Calculations on a surface O atom (bonded to 2 Si, and to Al of the adsorbate; 1.3 Å below the adsorbate-free surface's top heavy atom) beside intact adsorbed AlMe2(OiPr) on α-cristobalite SiO2(101) with 4.9 F per nm² (coverage 0.61 per nm²) with r2SCAN ΔSCF on r2SCAN+rVV10 geometries (remark: its lab check passed, but had no case like this) yield a core-level O 1s binding energy (from the vacuum level of the adsorbate-free surface, calibrated to one measured line) of 538.92 eV, a core-level O 1s binding-energy shift (relative to the substrate's own line) of -0.06 eV, an initial-state part of the O 1s shift (relative to the substrate's own line) of 0.13 eV and a final-state (screening) part of the O 1s shift (relative to the substrate's own line) of -0.19 eV.

Calculations on an O atom (bonded to H and C; donating an H bond to O) of intact adsorbed acetic acid on hydroxylated monoclinic HfO2(001), with 7.6 bridging OH per nm² (coverage 0.95 per nm²) with HSE06 ΔSCF on r2SCAN+rVV10 geometries (remark: its lab check passed, but had no case like this; at best metastable, as a reacted form is lower) yield a core-level O 1s binding energy (from the vacuum level of the adsorbate-free surface, calibrated to one measured line) of 538.99 eV and a core-level O 1s binding-energy shift (relative to the substrate's own line) of 3.68 eV.